Simulation summary

r²SCAN predicts that La replacing Sr (La(Sr)) in Ge4IrPt3Sr2 (C222, No. 21) (site fraction 1/6) has a lattice constant a of 6.070 Å, a lattice constant b of 6.083 Å, a lattice constant c of 10.42 Å, a mean distance from the doped site to its 16 nearest neighbours of 3.330 Å and a change in volume per atom of -0.087 %.
GGA-PBEsol predicts that Al3N5Sc3Si (Cm, No. 8) (dopant pair: middle) has a lattice constant a of 10.35 Å, a lattice constant b of 6.412 Å, a lattice constant c of 9.441 Å and a shortest distance between the two Si atoms of 3.955 Å.
GGA-PBEsol predicts that Al2Ga5Sb7 (P1, No. 1) has a lattice constant a of 6.124 Å, a lattice constant b of 7.501 Å and a lattice constant c of 9.682 Å.
r²SCAN predicts that IrTa3Zr2 (P6_3/mmc, No. 194) has a lattice constant a of 5.566 Å and a lattice constant c of 8.644 Å.
r2SCAN+rVV10 predicts that alpha-tin monoxide (P4/nmm, No. 129) has a lattice constant a of 3.793 Å and a lattice constant c of 4.763 Å. When it is measured, a = 3.802, c = 4.836 Å (tetragonal).
r²SCAN gives ScTe (P4/nmm) a lattice constant a of 4.028 Å, a lattice constant c of 6.301 Å, a density of 5.606 g/cm³, a mean distance to the nearest neighbour of 2.914 Å and a shortest distance between two atoms of 2.914 Å. In experiments on ScTe (hexagonal, P63/mmc), the density is 5.65 g/cm³ (298 K).
HSE predicts that vanadium replacing Ag in chalcopyrite silver aluminum telluride (site fraction 1/8) has a lattice constant a of 6.413 Å, a lattice constant c of 11.99 Å, a mean distance from the doped site to its 4 nearest neighbours of 2.781 Å and a change in volume per atom of -0.058 %.
GGA-PBEsol gives Fe replacing Ru (Fe(Ru)) in F6NaRu (R-3, No. 148) (site fraction 1/4) (remark: doubtful) a lattice constant a of 5.575 Å and a lattice constant c of 14.43 Å.
r²SCAN gives InMg2N (P6_3/mmc, No. 194) a lattice constant a of 3.212 Å, a lattice constant c of 15.22 Å, a density of 4.334 g/cm³, a mean distance to the nearest neighbour of 2.392 Å and a shortest distance between two atoms of 2.119 Å.
r²SCAN gives Zn3Zr2 (P4/mbm, No. 127) a lattice constant a of 6.516 Å and a lattice constant c of 4.186 Å.
r²SCAN predicts that CaMg5Y4 (P4/mmm, No. 123) has a lattice constant a of 3.836 Å and a lattice constant c of 19.30 Å.
GGA-PBEsol predicts that a (100) film of CuZn2Al (about 9 Å thick (on the ordered crystal's own axes)) has a lattice constant a of 4.895 Å, a lattice constant b of 5.242 Å, a mean distance to the nearest neighbour of 2.592 Å and a height between the outermost atoms of 6.709 Å.
r2SCAN+D3(BJ) gives PTe29Zr6 (Amm2, No. 38) a lattice constant a of 13.55 Å, a lattice constant b of 11.97 Å and a lattice constant c of 14.83 Å.
r²SCAN predicts that Ge replacing Hg (Ge(Hg)) in mercury telluride (HgTe) (F-43m, No. 216) (site fraction 1/16) has a lattice constant a of 6.585 Å, a mean distance from the doped site to its 4 nearest neighbours of 2.884 Å and a change in volume per atom of 0.575 %.
r²SCAN gives Se replacing S (Se(S)) (site 2 of 6) in Cd5Pb3S6Te2 (Cm, No. 8) (site fraction 1/12) a lattice constant a of 29.77 Å, a lattice constant b of 4.292 Å, a lattice constant c of 7.307 Å, a mean distance from the doped site to its 4 nearest neighbours of 2.708 Å and a change in volume per atom of 0.667 %.
r²SCAN predicts that Al substituting for Ga in Hf4AuGaN2 (P-6m2) (1 in 4) has a lattice constant a of 3.229 Å, a lattice constant c of 13.88 Å, a mean distance from the doped site to its 12 nearest neighbours of 3.063 Å and a change in volume per atom of 0.197 %.